Calculated properties

compound; symmetry; functional; volume [Å³ per atom]
ordered Mg₀.₅Zn₀.₅S; P4₁2₁2, #92; GGA-PBE; 22.6